* decomposition of surface-bound CH3CH2CHC to surface-bound CH3CHCHC and hydrogen adatom on Pt(111): harmonic transition-state theory on RPBE//rev-vdW-DF2 log10(kf/s⁻¹) at 200 °C 5.8, log10(kf/s⁻¹) at 300 °C 7.2, log10(kf/s⁻¹) at 400 °C 8.1, base-10 logarithm of the per-site reverse rate constant in s⁻¹ at 300 °C and unit coverages 9.4
* a single Zn adatom at a B step (with a triangular microfacet) of Au(111): transition-state theory on r2SCAN+rVV10 (remark: this method missed its lab check on barriers) downhill hop rate across the step edge, per path, 25 °C 4.9e+09 s⁻¹, downhill hop rate across the step edge, per path, 100 °C 1.7e+10 s⁻¹, downhill hop rate across the step edge, per path, 250 °C 6.9e+10 s⁻¹
* wurtzite GaN (P63mc), interstitial Pt, charge +3, spin 1/2, about C1 symmetry, nucleus: Ga with 4 N at 1.82 to 2.22 Å, 1 Pt at 2.40 Å and 2 Ga at 2.63 to 2.73 Å, 2.4 Å from the atom with the most spin: r2SCAN on HSE06 geometries (remark: this charge is never the stable one; the isotropic part lacks core polarization; in a test radical the isotropic part was over 25% off the all-electron value) ⁶⁹Ga isotropic hyperfine coupling -57.1 MHz, ⁶⁹Ga anisotropic hyperfine parameter b (A∥ = a + 2b) 3.63 MHz
* amorphous indium-zinc oxide (1:5 In:Zn), O atom (bonded to 2 In and 3 Zn; 2.96 Å from the defect) at an O vacancy (charge 0; the missing O was bonded to 4 Zn; nearest metals Zn at 1.7 Å, Zn at 1.7 Å, Zn at 1.8 Å, Zn at 2.4 Å and Zn at 3.2 Å): r²SCAN (remark: such values missed their lab check; a learned potential made the glass) C_Q(¹⁷O) 1.73 MHz, electric-field-gradient (EFG) asymmetry η 0.70
* amorphous In-Zn oxide (In:Zn = 1:2), O atom (bonded to 4 Zn; 3.22 Å from the defect) at an O vacancy (charge +2; the missing O was bonded to 1 In and 3 Zn; nearest metals Zn at 2.5 Å, In at 2.8 Å, Zn at 2.9 Å, Zn at 3.0 Å and Zn at 3.1 Å): r²SCAN (remark: such values missed their lab check; a learned potential made the glass) C_Q(¹⁷O) 2.00 MHz, electric-field-gradient (EFG) asymmetry η 0.51
* Ga/Ta-substituted BaTiO3 in the perovskite structure (1 Ti-site Ga and 1 Ti-site Ta per 8 f.u.), lowest-energy config. found, stress = 0, SG Cm, pseudocubic a ≤ b ≤ c: PBEsol on r2SCAN+rVV10 geometries (remark: not checked against measurements) mean Z*aa(O) -3.01 e, average Born effective charge of O along the b axis -3.01 e, mean cc component of the Born effective charge tensor of O -2.89 e
* RuCl4 adsorbed on Al-terminated RuAl(100) precovered with 6.5 CH3 per nm², 1.07 nm² cell: rev-vdW-DF2 (remark: the layer rearranges into a higher form than its reference, and a lower one may exist) smallest bond length between Ru of the adsorbate and Al of the surface 2.51 Å, smallest bond length between Cl of the adsorbate and Al of the surface 2.22 Å, longest Ru-Cl bond length in the adsorbate 2.40 Å
* amorphous In-Ga-Zn oxide (In:Ga:Zn = 2:3:1), O atom (neighbours Ga at 1.87 Å (which has 4 O), In at 2.20 Å (6 O), Zn at 2.22 Å (5 O), In at 2.24 Å (6 O)), defect-free, quenched sample 7: LAK ΔSCF on r2SCAN geometries (remark: not checked against measurements; a learned potential made the glass) O 1s core-level binding energy shift relative to the O average in the defect-free film -0.15 eV
* gas-phase oxygen atom transfer reaction PtCl2(CO)2 + N2O → PtOCl2(CO)2 + N2: ωB97X-D3(BJ) S(TS) − S(separated reactants) at 298 K and 1 bar on the triplet path -119.4 J/(mol K), ZPE(TS) − ZPE(separated reactants) for the triplet channel -10.4 kJ/mol
* beta-gallia, Rh substitutional on Ga (Rh_Ga), charge +2, spin 1, on the Ga site with 6 O at a mean 2.00 Å, about Cs symmetry, nucleus: Rh with 6 O at 1.91 to 2.01 Å, part of the defect and with the most spin: PBEsol on HSE06 geometries (remark: transition-metal guests' couplings missed their lab check; the orbital term is left out, and may be large) ¹⁰³Rh isotropic hyperfine parameter a 21.5 MHz, anisotropic ¹⁰³Rh hyperfine constant b (A∥ = a + 2b) -8.61 MHz
* a-SiO2 with a surface fluorine concentration of 4.1 at./nm², etch step (*O)SiF3 + HF(g) → *OH + SiF4(g) (HF breaking the last Si-O back bond; once the site has reacted with 2 HF), at the Si atom initially coordinated to three F at 1.56, 1.57 and 1.57 Å and one O at 1.60 Å, breaking the 1.60 Å bond, 1.45 nm² supercell: transition-state theory on HSE06-D3(BJ)//r2SCAN+rVV10 with a ωB97M-V cluster correction (remark: r2SCAN+rVV10 missed its lab check on barriers; one patch of a glass that a learned potential made; one site of one small amorphous model; the surface is metastable, as it has a lower form) log10 of the reaction rate per free site in s⁻¹ from the gas phase at 1 Torr and 25 °C -11.3, log10 of the reaction rate per free site in s⁻¹ from the gas phase at 1 Torr and 250 °C -5.6, log10 of the reaction rate per free site in s⁻¹ from the gas phase at 1 Torr and 600 °C -2.5, log base 10 of the per-second reaction rate constant of the adsorbed species at 25 °C -6.8, log base 10 of the per-second reaction rate constant of the adsorbed species at 250 °C 1.0, log base 10 of the per-second reaction rate constant of the adsorbed species at 600 °C 5.1
* hydrogen-covered (100) face of Si0.5Ge0.5 (2×1 phase, one H bound to each dimer atom), band of the antisymmetric C-H stretch of CH2 bonded to C and N (one mode per cell) at the reacting site after the step Si-H* + Hf(NEtMe)4 → Si-Hf(NEtMe)3* + HNEtMe, cell area 1.2 nm²: rev-vdW-DF2 (remark: one random arrangement of the alloy; the product may have lower forms) mean bond length ⟨r⟩ of the stretching bonds 1.113 Å
* the fifth transition state in the aqueous cleavage of the Si-N bond of Si(OSiH3)(NH2)2-NHSiH3 (a cluster model of silicon oxynitride) by two HF, 3 further explicit waters, etchant at 1 mol/L, its parts already together, associative path; at this point: 2 H transfers: ωB97M-V/SMD//B3LYP-D4 Wiberg index of the scissile Si–N bond to the leaving group 0.56, IAO charge on the central Si atom 1.80 e, q_IAO(leaving N) -1.07 e
* reaction Rh(EtCp)(chd)* → Rh(cyclo[CH2CHCHCHCHCH])(EtCp)* + H* on Rh(111) precovered with 5.7 NH per nm², 1.57 nm² cell, chd: 1,3-cyclohexadiene: harmonic transition-state theory on optB88-vdW//rev-vdW-DF2 (remark: the same calculation in rev-vdW-DF2 missed its lab check on clean surfaces' barriers; may be too fast, as any rise to the separated fragments isn't counted) log10(kf/s⁻¹) at 200 °C 0.0, log10(kf/s⁻¹) at 300 °C 2.3, log10(kf/s⁻¹) at 400 °C 3.9, log10 γ (reaction probability per gas-phase collision with the surface, no blocking by the layer, 300 °C) -5.4
* the reaction MoOCl3* → MoCl3* + O* on Mo(110) precovered with 10.7 H per nm², 1.12 nm² cell: harmonic transition-state theory on rev-vdW-DF2 (remark: this method missed its lab check on clean surfaces' barriers; may be too fast, as any rise to the separated fragments isn't counted) log10 γ (reaction probability per gas-phase collision with the surface, no blocking by the layer, 300 °C) 0.0
* Ru(0001) with one hcp-bound O atom per four top-layer Ru atoms (2×2 periodicity), Zn atom (bonded to 2 C, and to Ru of the surface) of intact adsorbed ZnMe2, surface concentration Γ = 0.99 nm⁻²: r2SCAN+rVV10 (remark: at best metastable, as a reacted form is lower) Zn–C bond length 1.95 Å, Zn–Ru bond length to the surface 2.83 Å, perpendicular height above the outermost heavy atom of the adsorbate-free substrate 1.6 Å
* fluorinated (001)-oriented m-HfO2 slab with 7.6 bridge-bonded F atoms per nm², C atom (bonded to 2 C and N) of intact adsorbed aniline, surface concentration Γ = 0.95 nm⁻²: PBEsol ΔSCF on r2SCAN+rVV10 geometries (remark: its lab check passed, but had no case like this; one of several forms of this termination; the surface is metastable, as it has a lower form) C 1s binding energy (referenced to the vacuum level of the adsorbate-free surface, calibrated to one measured line) 291.39 eV
* gas-phase silylation Ir(acac)(cod) + SiHCl3 → Ir(SiCl3)(cod) + Hacac, Hacac: acetylacetone (enol), acac: acetylacetonate, cod: 1,5-cyclooctadiene: ωB97M-V//ωB97X-D3(BJ) (remark: not checked against measurements; an atom bridges the metal and another atom in the product) heat of reaction ΔH at 298 K 95.3 kJ/mol, reaction Gibbs energy ΔrG at 100 °C and 1 bar 82.6 kJ/mol, reaction Gibbs energy ΔrG at 200 °C and 1 bar 79.6 kJ/mol, reaction Gibbs energy ΔrG at 300 °C and 1 bar 76.7 kJ/mol, reaction Gibbs energy ΔrG at 400 °C and 1 bar 73.9 kJ/mol
* polar orthorhombic (Pca21) HfO2 with Y on 12.5% of the cation sites and Mo on 6.25% of the cation sites, stress-free, one quasi-random Hf26Y4Mo2O64 cell, single domain, axis 1 the long one and 3 along the polarization as counted from fluorite: r²SCAN (remark: not checked against measurements) piezoelectric tensor element e33 -1.60 C/m2, piezoelectric tensor element e31 -2.45 C/m2, piezoelectric tensor element e32 -1.64 C/m2, piezoelectric tensor element e15 -0.38 C/m2, piezoelectric tensor element e24 0.58 C/m2
* ZrO2, tetragonal, S.G. P42/nmc, cation sites 6.25% La and 6.25% Ta, lattice-matched to the polar phase's (001) plane under 0% biaxial strain, own minimum-energy orientation, cation disorder from a single Zr28La2Ta2O64 SQS: HSE06 on r2SCAN+rVV10 geometries (remark: not checked against measurements) top of the occupied states relative to that of the polar orthorhombic Pca2_1 film, anion-aligned -0.16 eV, conduction band edge relative to that of the polar Pca21 film, with levels aligned at the anions 0.15 eV
* amorphous indium-gallium oxide (2:1 In:Ga), O atom (bonded to 4 In; 3.40 Å from the defect) at interstitial H (charge +1; as a hydroxyl; nearest metals In at 2.3 Å, In at 2.5 Å, In at 2.8 Å, In at 2.8 Å and In at 2.8 Å): HSE06 on r2SCAN geometries (remark: such values missed their lab check; a learned potential made the glass) C_Q(¹⁷O) -1.51 MHz
* alpha-aluminium oxide (R-3c, No. 167), C substitutional on O (C_O), spin-polarized, total moment 1 μB at charge state +3 and 0 μB at charge state +2: HISS + one-dimensional multiphonon theory with HSE06 coupling (remark: it has rearranged away from the named sites; the repulsion is overstated; such values missed their lab check badly, and real capture can be far faster) direct nonradiative multiphonon hole capture cross section at room temperature, initial charge state +2 1.3e-22 cm²
* hydroxylated In2O3(111) (bixbyite) with 3.4 μ-OH per nm², reaction O-H* + SiH2Cl2 → O-SiH2Cl* + HCl (first ligand exchange), 1.78 nm² supercell: HSE06-D3(BJ)//r2SCAN+rVV10 (remark: r2SCAN+rVV10 missed its lab check on barriers; a higher saddle may lie on the way; other bonds change too; the saddle covers only part of the step) effective barrier with desorption included (largest climb from any state to a later one along the reaction path) 1.08 eV
* amorphous InGaZnO4 with a surface OH density of 6.9 nm⁻², N atom (in C7H11NZr; bonded to 2 C and Zr, and to Ga of the surface) of the adsorbed product of the step O-H* + O-Zr(C5H5)(NMe2)2* → (O)2Zr(C5H5)(NMe2)* + HNMe2 (earlier: ZrCp(NMe2)3 binds at O-H and loses NMe2 as HNMe2), surface concentration Γ = 0.86 nm⁻²: PBEsol ΔSCF on r2SCAN+rVV10 geometries (remark: not checked against measurements; one small patch, and a learned potential made the glass; the surface is metastable, as it has a lower form; the product may have lower forms) core-electron binding-energy shift, N 1s, relative to N bonded to 2 C and Zr in ZrCp(NMe2)3 gas, averaged over 3 such sites 1.07 eV